Calculated properties

[HSEsol] Mg11InSe8S4 (P1), no spin: formation energy = -1.35 eV per atom
[r2SCAN] MoFe₄Ge₄ (I4/m, #87): formation energy = 0.09 eV per atom